compound; functional; separation work [J m-2]; shortest nearest-neighbour distance across the interface [Å]; interface dipole potential step ΔV [eV]
PbZrO3(100) on a monoclinic HfO2(111) substrate; r2SCAN+rVV10; 1.05; 2.07; -0.20
Au2O3(010) on a cubic ZnS(110) substrate; r2SCAN+rVV10; 2.41; 1.97; 0.30